DFT results

Q: What does transition-state theory on rev-vdW-DF2//r²SCAN+rVV10 give for the reaction O-H* + MoCl5 → O-MoCl4* + HCl at a full inhibitor layer of HCOOH (bound by HCOOH + OH* → CHO2* + H2O; 4.5 per nm²) on a-Al₂O₃ (7.2 OH/nm²) (in-plane cell area 1.11 nm², pressure of the gas 10 Pa) (remark: not checked against measurements; an unconfirmed saddle; one patch of a glass that a learned potential made; other bonds change too; the slab has a lower form; with estimated vibrations)?
A: The log10 of the net rate per site in s⁻¹, ignoring competing reactions (250 °C) is -11.8, the log10 of the net rate per site in s⁻¹, ignoring competing reactions (400 °C) is -9.5 and the log10 of the net rate per site in s⁻¹, ignoring competing reactions (550 °C) is -8.0.